Computed values

We ran r²SCAN+rVV10//rev-vdW-DF2 on atomic Br adsorbed on Sc/Si-terminated ScSi(010) (axes c < a < b) (remark: the same calculation in rev-vdW-DF2 missed its lab check on binding energies) and found that its G$_{ads}$ (harmonic), 10 Pa, 200 °C is -3.56 eV, its G$_{ads}$ (harmonic), 10 Pa, 300 °C is -3.36 eV and its G$_{ads}$ (harmonic), 10 Pa, 400 °C is -3.16 eV.

When EtCpH adsorbed on Rh(100) (EtCpH: 1-ethylcyclopentadiene) is calculated with RPBE//rev-vdW-DF2 (remark: the same calculation in rev-vdW-DF2 missed its lab check on binding energies), the G$_{ads}$ (harmonic), 10 Pa, 200 °C is 0.60 eV, the G$_{ads}$ (harmonic), 10 Pa, 300 °C is 0.89 eV and the G$_{ads}$ (harmonic), 10 Pa, 400 °C is 1.18 eV.

When C$_{2}$H$_{2}$ on Al-terminated Ni$_{2}$Al$_{3}$(10-11) is calculated with RPBE//rev-vdW-DF2 (remark: the same calculation in rev-vdW-DF2 missed its lab check on binding energies), the G$_{ads}$ (harmonic), 10 Pa, 200 °C is -1.04 eV, the G$_{ads}$ (harmonic), 10 Pa, 300 °C is -0.78 eV and the G$_{ads}$ (harmonic), 10 Pa, 400 °C is -0.52 eV.

When Al(CH$_{3}$)Cl$_{2}$* on Al/Cu-terminated η2-CuAl(001), Miller indices in the b < c < a setting is calculated with RPBE//rev-vdW-DF2 (remark: the same calculation in rev-vdW-DF2 missed its lab check on binding energies), the G$_{ads}$ (harmonic), 10 Pa, 200 °C is 0.08 eV, the G$_{ads}$ (harmonic), 10 Pa, 300 °C is 0.34 eV and the G$_{ads}$ (harmonic), 10 Pa, 400 °C is 0.61 eV.

We ran RPBE//rev-vdW-DF2 on MeCpH/Ir(100) (MeCpH: 1-methylcyclopentadiene) (remark: the same calculation in rev-vdW-DF2 missed its lab check on binding energies) and found that its G$_{ads}$ (harmonic), 10 Pa, 200 °C is 0.08 eV, its G$_{ads}$ (harmonic), 10 Pa, 300 °C is 0.39 eV and its G$_{ads}$ (harmonic), 10 Pa, 400 °C is 0.69 eV.

We ran r²SCAN+rVV10//rev-vdW-DF2 on Al(N(CH$_{3}$)$_{2}$)F$_{2}$(ads) on Al-terminated ZrAl$_{3}$(110) in the D0₂₃ structure (remark: the same calculation in rev-vdW-DF2 missed its lab check on binding energies) and found that its G$_{ads}$ (harmonic), 10 Pa, 200 °C is -1.50 eV, its G$_{ads}$ (harmonic), 10 Pa, 300 °C is -1.21 eV and its G$_{ads}$ (harmonic), 10 Pa, 400 °C is -0.93 eV.

When cyclo[C(CH$_{2}$CH$_{3}$)(SiI$_{3}$)CHCHCHCH]* on Co/Si-terminated CoSi$_{2}$(110) is calculated with optB88-vdW//rev-vdW-DF2 (remark: the same calculation in rev-vdW-DF2 missed its lab check on binding energies), the G$_{ads}$ (harmonic), 10 Pa, 200 °C is 0.13 eV, the G$_{ads}$ (harmonic), 10 Pa, 300 °C is 0.43 eV and the G$_{ads}$ (harmonic), 10 Pa, 400 °C is 0.72 eV.

We ran RPBE//rev-vdW-DF2 on Al(CH$_{3}$)Cl$_{2}$/RuAl(110) with mixed Al/Ru termination (remark: the same calculation in rev-vdW-DF2 missed its lab check on binding energies) and found that its G$_{ads}$ (harmonic), 10 Pa, 200 °C is 0.25 eV, its G$_{ads}$ (harmonic), 10 Pa, 300 °C is 0.52 eV and its G$_{ads}$ (harmonic), 10 Pa, 400 °C is 0.78 eV.

We ran rev-vdW-DF2 on SiF3CH3 adsorbed on Si/Ti-terminated C54-TiSi2(131) (axes a < b < c) (remark: this method missed its lab check on binding energies) and found that its G$_{ads}$ (harmonic), 10 Pa, 200 °C is 0.41 eV, its G$_{ads}$ (harmonic), 10 Pa, 300 °C is 0.64 eV and its G$_{ads}$ (harmonic), 10 Pa, 400 °C is 0.87 eV.

When SiI3N(CH3)2 adsorbed on Si-terminated HfSi(210) (axes b < c < a) is calculated with RPBE//rev-vdW-DF2 (remark: the same calculation in rev-vdW-DF2 missed its lab check on binding energies; an adsorbate has partly split; some starts fell apart, so it may be short-lived), the G$_{ads}$ (harmonic), 10 Pa, 200 °C is 0.60 eV, the G$_{ads}$ (harmonic), 10 Pa, 300 °C is 0.87 eV and the G$_{ads}$ (harmonic), 10 Pa, 400 °C is 1.15 eV.

When HN(CH3)2 adsorbed on Al/Cu-terminated θ-CuAl2(101) is calculated with rev-vdW-DF2 (remark: this method missed its lab check on binding energies), the G$_{ads}$ (harmonic), 10 Pa, 200 °C is 0.13 eV, the G$_{ads}$ (harmonic), 10 Pa, 300 °C is 0.38 eV and the G$_{ads}$ (harmonic), 10 Pa, 400 °C is 0.62 eV.